First-principles data

With DFT (r2SCAN), we obtain for Ti6Al2N (#139) a bulk modulus B0 of 143 GPa.